compound	case	functional	remark	result
bond scission of adsorbed NHNH that gives NHN* and H* on iridium (111)	-	harmonic transition-state theory on r2SCAN+rVV10//rev-vdW-DF2	the same calculation in rev-vdW-DF2 missed its lab check on barriers	log10 of the forward rate coefficient in s⁻¹ at 200 °C 5.1; log10 of the forward rate coefficient in s⁻¹ at 300 °C 6.5; log10 of the forward rate coefficient in s⁻¹ at 400 °C 7.5; log10 of the reverse rate coefficient in s⁻¹ per surface site at 300 °C, for unit coverages of the reacting species 4.2; base-10 logarithm of the reactive sticking coefficient at 300 °C 0.0
surface reaction Ni(C$_2$H$_5$)Cl_ads → NiCl_ads + C$_2$H$_5$_ads at the Al/Ni-terminated (110) surface of NiAl	-	harmonic transition-state theory on rev-vdW-DF2	this method missed its lab check on barriers	log10 of the forward rate coefficient in s⁻¹ at 200 °C 5.3; log10 of the forward rate coefficient in s⁻¹ at 300 °C 6.5; log10 of the forward rate coefficient in s⁻¹ at 400 °C 7.3; log10 of the reverse rate coefficient in s⁻¹ per surface site at 300 °C, for unit coverages of the reacting species 10.6
the reaction Ni(CH3N(CH3)CH2C(CH3)O)* → Ni* + CH3N(CH3)CH2C(CH3)O* on Ni/Si-terminated NiSi(111)	-	harmonic transition-state theory on rev-vdW-DF2	this method missed its lab check on barriers; the barrier may be too low, as DFT didn't follow the whole path	log10 of the forward rate coefficient in s⁻¹ at 200 °C 5.4; log10 of the forward rate coefficient in s⁻¹ at 300 °C 6.8; log10 of the forward rate coefficient in s⁻¹ at 400 °C 7.7; log10 of the reverse rate coefficient in s⁻¹ per surface site at 300 °C, for unit coverages of the reacting species 4.2
dissociation of adsorbed CH₂C(O)CHCHCHC into adsorbed CH₂C(O)CCHCHC and H on Rh(211)	-	harmonic transition-state theory on RPBE//rev-vdW-DF2	-	log10 of the forward rate coefficient in s⁻¹ at 200 °C 4.9; log10 of the forward rate coefficient in s⁻¹ at 300 °C 6.4; log10 of the forward rate coefficient in s⁻¹ at 400 °C 7.5; log10 of the reverse rate coefficient in s⁻¹ per surface site at 300 °C, for unit coverages of the reacting species 4.8
the reaction cyclo[C(CH2CH3)CH2CHCHCHCH]* → PhEt* + H* on Ru(10-15)	PhEt: ethylbenzene	harmonic transition-state theory on rev-vdW-DF2	this method missed its lab check on barriers	log10 of the forward rate coefficient in s⁻¹ at 200 °C 9.1; log10 of the forward rate coefficient in s⁻¹ at 300 °C 9.8; log10 of the forward rate coefficient in s⁻¹ at 400 °C 10.4; log10 of the reverse rate coefficient in s⁻¹ per surface site at 300 °C, for unit coverages of the reacting species 3.4
reaction cyclo[CH(SiH)CHCHCHCH]* → cyclo[CH(Si)CHCHCHCH]* + H* on Si-terminated hexagonal MoSi2(10-11)	-	harmonic transition-state theory on RPBE//rev-vdW-DF2	-	log10 of the forward rate coefficient in s⁻¹ at 200 °C 11.9; log10 of the forward rate coefficient in s⁻¹ at 300 °C 12.0; log10 of the forward rate coefficient in s⁻¹ at 400 °C 12.2; log10 of the reverse rate coefficient in s⁻¹ per surface site at 300 °C, for unit coverages of the reacting species 7.7
reaction Ta((CH3)3CN)(N(CH3)2)2* → Ta(N(CH3)2)2* + (CH3)3CN* on Al-terminated Al3Ta(110)	-	harmonic transition-state theory on RPBE//rev-vdW-DF2	the saddle has no imaginary mode on a rigid slab	log10 of the forward rate coefficient in s⁻¹ at 200 °C -3.6; log10 of the forward rate coefficient in s⁻¹ at 300 °C -0.9; log10 of the forward rate coefficient in s⁻¹ at 400 °C 1.0; log10 of the reverse rate coefficient in s⁻¹ per surface site at 300 °C, for unit coverages of the reacting species 2.8
elementary step WBr₅* + SiH₃* → WBr₄* + SiH₃Br* on Si-terminated tetragonal WSi₂(112)	-	harmonic transition-state theory on r2SCAN+rVV10//rev-vdW-DF2	the same calculation in rev-vdW-DF2 missed its lab check on barriers; further bonds break past the saddle	base-10 logarithm of the per-site forward rate constant in s⁻¹ at 200 °C and unit coverages 3.1; base-10 logarithm of the per-site forward rate constant in s⁻¹ at 300 °C and unit coverages 5.1; base-10 logarithm of the per-site forward rate constant in s⁻¹ at 400 °C and unit coverages 6.5
N$_2$H$_4$(ads) → 2 NH$_2$(ads) on HfN(100) with Hf/N termination	-	harmonic transition-state theory on r2SCAN+rVV10//rev-vdW-DF2	the same calculation in rev-vdW-DF2 missed its lab check on barriers; the program warned about an electronic state	log10 of the forward rate coefficient in s⁻¹ at 200 °C 11.2; log10 of the forward rate coefficient in s⁻¹ at 300 °C 11.6; log10 of the forward rate coefficient in s⁻¹ at 400 °C 11.9; log10 of the reverse rate coefficient in s⁻¹ per surface site at 300 °C, for unit coverages of the reacting species -16.8; base-10 logarithm of the reactive sticking coefficient at 300 °C 0.0
the reaction CH3C(CH3)NH* → CH3C(CH3)N* + H* on Mo(111)	-	harmonic transition-state theory on optB88-vdW//rev-vdW-DF2	the same calculation in rev-vdW-DF2 missed its lab check on barriers	log10 of the forward rate coefficient in s⁻¹ at 200 °C 3.9; log10 of the forward rate coefficient in s⁻¹ at 300 °C 5.6; log10 of the forward rate coefficient in s⁻¹ at 400 °C 6.8; log10 of the reverse rate coefficient in s⁻¹ per surface site at 300 °C, for unit coverages of the reacting species 0.5; base-10 logarithm of the reactive sticking coefficient at 300 °C 0.0
decomposition of chemisorbed or physisorbed CH$_2$CC to surface-bound CHCC and H on Al/Sc-terminated Al$_3$Sc(111)	-	harmonic transition-state theory on optB88-vdW//rev-vdW-DF2	the same calculation in rev-vdW-DF2 missed its lab check on barriers	log10 of the forward rate coefficient in s⁻¹ at 200 °C 8.5; log10 of the forward rate coefficient in s⁻¹ at 300 °C 9.2; log10 of the forward rate coefficient in s⁻¹ at 400 °C 9.7; log10 of the reverse rate coefficient in s⁻¹ per surface site at 300 °C, for unit coverages of the reacting species 5.4
MoO(H$_2$O)(NH$_2$)_ads → MoO(NH$_2$)_ads + H$_2$O_ads on Mo$_2$N(001) (β phase, Mo/N surface termination)	-	harmonic transition-state theory on r2SCAN+rVV10//rev-vdW-DF2	the same calculation in rev-vdW-DF2 missed its lab check on barriers; the saddle is mainly another motion than the bond's breaking	log10 of the forward rate coefficient in s⁻¹ at 200 °C 9.3; log10 of the forward rate coefficient in s⁻¹ at 300 °C 10.0; log10 of the forward rate coefficient in s⁻¹ at 400 °C 10.5; log10 of the reverse rate coefficient in s⁻¹ per surface site at 300 °C, for unit coverages of the reacting species 9.3
SiClF$_3$(a) → SiF$_3$(a) + Cl(a) step on the C49-TiSi$_2$(021) slab terminated by Si (bulk cell with a < c < b)	-	harmonic transition-state theory on r2SCAN+rVV10//rev-vdW-DF2	the same calculation in rev-vdW-DF2 missed its lab check on barriers; the saddle is mainly another motion than the bond's breaking	log10 of the forward rate coefficient in s⁻¹ at 200 °C 7.6; log10 of the forward rate coefficient in s⁻¹ at 300 °C 8.3; log10 of the forward rate coefficient in s⁻¹ at 400 °C 8.9; log10 of the reverse rate coefficient in s⁻¹ per surface site at 300 °C, for unit coverages of the reacting species -1.4; base-10 logarithm of the reactive sticking coefficient at 300 °C -5.3
elementary step BBB* → B2* + B* on the Si-terminated (011) surface of IrSi (axes b < a < c)	-	harmonic transition-state theory on optB88-vdW//rev-vdW-DF2	the same calculation in rev-vdW-DF2 missed its lab check on barriers; the saddle has no imaginary mode on a rigid slab	log10 of the forward rate coefficient in s⁻¹ at 200 °C 5.2; log10 of the forward rate coefficient in s⁻¹ at 300 °C 6.5; log10 of the forward rate coefficient in s⁻¹ at 400 °C 7.4; log10 of the reverse rate coefficient in s⁻¹ per surface site at 300 °C, for unit coverages of the reacting species 9.2
reaction CF3C(O)2CHC(CF3)O* → hfac* + O* on Cu(111)	hfac: hexafluoroacetylacetonate	harmonic transition-state theory on optB88-vdW//rev-vdW-DF2	the same calculation in rev-vdW-DF2 missed its lab check on barriers	log10 of the forward rate coefficient in s⁻¹ at 200 °C 10.0; log10 of the forward rate coefficient in s⁻¹ at 300 °C 10.6; log10 of the forward rate coefficient in s⁻¹ at 400 °C 11.1; log10 of the reverse rate coefficient in s⁻¹ per surface site at 300 °C, for unit coverages of the reacting species 9.9
elementary step Ti(NH$_2$)F$_4$* + H* → Ti(NH$_2$)F$_3$* + HF* on N/Ti-terminated TiN(100)	-	harmonic transition-state theory on optB88-vdW//rev-vdW-DF2	the same calculation in rev-vdW-DF2 missed its lab check on barriers; a reactant or product has no intact minimum	base-10 logarithm of the per-site forward rate constant in s⁻¹ at 200 °C and unit coverages -6.0; base-10 logarithm of the per-site forward rate constant in s⁻¹ at 300 °C and unit coverages -2.7; base-10 logarithm of the per-site forward rate constant in s⁻¹ at 400 °C and unit coverages -0.3